1. amorphous InGaZnO4 of low density (5.53 g/cm³), In atom (bonded to 5 O at 2.10 to 2.30 Å), defect-free, quenched sample 7: LAK on r2SCAN geometries (remark: such values missed their lab check, which had only other elements; a learned potential made the glass) ¹¹⁵In nuclear quadrupole coupling constant (C_Q) 130 MHz